DFT results

r2SCAN predicts that neutral Ga on the Bi site in Bi$_{4}$Ca$_{2}$Ga in I4/mmm (28-atom cell, μ$_{i}$ = μ$_{i}$(pure element)) has a formation energy of 0.59 eV.

GAM predicts that ordered AuInTe$_{1.75}$Se$_{0.25}$ in Cm has a cell volume per atom of 38.7 Å³/atom.

MS1 gives Hf$_{2}$PtS$_{3}$Se$_{3}$ in Cm (remark: doubtful: it includes the strain energy of another functional's geometry) a formation energy per atom of -1.06 eV per atom.

HSE06 gives Ag$_{4}$Cu$_{4}$Rh in I4/mmm a mean density of states in a window of roughly ±0.4 eV centred on E$_{F}$ of 0.282 states/eV per atom and a mixing energy relative to RhCu$_{8}$ and RhAg$_{8}$ in the I4/mmm structure of 81.10 meV/atom.

BLYP gives the (110) surface of Pd8Si2P in C2/m (11.6 Å film) a mean density of states in a window of roughly ±0.2 eV centred on E$_{F}$ of 0.380 states/eV per atom.

PBEsol gives a (11$\bar{2}$0) slab of AgPdZr in P6$_{3}$/mmc (film thickness 4.7 Å) a work function Φ of 4.38 eV.

HSE06 gives a (100) slab of GeOZr$_{3}$ in Cmcm (film thickness 7.0 Å) (remark: doubtful: it includes the strain energy of another functional's geometry) an E$_{surf}$ of 1.95 J m⁻².

r2SCAN predicts that a neutral Rh self-interstitial in BaIO$_{6}$Rh in P312 (27-atom cell, μ$_{i}$ = μ$_{i}$(pure element)) has a formation energy of 2.97 eV.